First-principles data

strontium aluminum iron oxide Sr2AlFeO6 in Fm-3m / TPSS (remark: not the ground state) / DOS within ~0.4 eV of EF 0.241 states/eV per atom / degree of spin polarisation around EF -70.69 % / maximum local spin moment 2.190 μB
CdSnBi2 intermetallic in I-42d / DFT (LDA) / DOS within ~0.4 eV of EF 0.125 states/eV per atom / polycrystalline shear modulus in the Voigt-Reuss-Hill approximation 15.00 GPa / modulus of elasticity (Hill average) 40.05 GPa / C11 53.28 GPa / C12 34.53 GPa / C13 33.72 GPa
ordered K0.25Rb0.75HPo in Imm2 / GAM / DOS within ~0.4 eV of EF 0.505 states/eV per atom
TiCoNiZn in F222 / DFT (LDA) (remark: doubtful: the average over energy may be far from the value at the Fermi level itself, and can even change the other way) / DOS within ~0.4 eV of EF 0.535 states/eV per atom
Zr6NiGa2 intermetallic in P-62m / DFT-r2SCAN / DOS within ~0.4 eV of EF 1.027 states/eV per atom / Γ-point frequency of the computational cell's topmost phonon branch 218.0 1/cm
Sb2GaP3 in R3 / DFT-HSE06 / DOS within ~0.4 eV of EF 0.279 states/eV per atom
Mo3TiSe2Te6 in P3m1, +2% axial strain along [1-100] at fixed cross-section / LAK / DOS within ~0.4 eV of EF 0.225 states/eV per atom
PbSn2GeSe8 in P2/m, +4.5% [100]/[010] shear strain / SCAN+rVV10 / DOS within ~0.4 eV of EF 0.501 states/eV per atom
HfSSe in P3m1, using the MoSSe cell parameters / rVV10 / DOS within ~0.4 eV of EF 0.524 states/eV per atom
NbWS2Se2 in Amm2 / rVV10 / DOS within ~0.4 eV of EF 0.498 states/eV per atom / Γ-point frequency of the computational cell's topmost phonon branch 377.0 1/cm
ordered Hf2Se0.5S0.5 in Amm2 / r2SCAN+SOC / DOS within ~0.4 eV of EF 0.432 states/eV per atom
copper titanium antimonide CuTi2Sb3 in P-4m2 / WC / DOS within ~0.4 eV of EF 0.743 states/eV per atom